First-principles data

V_O in a-In-Nb-O (In:Nb = 5:1), 12 sampled electron trap sites, EF at the CBM by HSE06 (remark: a learned potential made the glass; not checked against measurements; single trapped electrons weren't searched, and may be lower in hybrids) → proportion of sites with a stable charge of +2 75 %, proportion of sites with a stable charge of 0 25 %
V_O in a-In-Ga-O (In:Ga = 1:5), 31 sampled electron trap sites, EF at the CBM by HSE06 (relaxed in HSE06) (remark: a learned potential made the glass; not checked against measurements) → proportion of sites with a stable charge of +2 55 %, proportion of sites with a stable charge of 0 45 %